First-principles data

low-density non-crystalline InGaZnO4 (mass density 5.24 g/cm³), O atom (bonded to 1 In, 1 Ga and 1 Zn; 3.11 Å from the defect) at an O vacancy (charge 0; the missing O was bonded to 2 Ga and 2 Zn; nearest metals Ga at 1.5 Å, Ga at 1.6 Å, Zn at 2.5 Å, Zn at 3.3 Å and Zn at 3.6 Å)
functional: DFT-r2SCAN
remark: not checked against measurements; a learned potential made the glass; with the core hole its sign may differ
initial-state O 1s core-level shift (CLS) from the mean O binding energy in the defect-free film: -0.27 eV
defect-induced initial-state shift in the O 1s binding energy of the same atom: -0.36 eV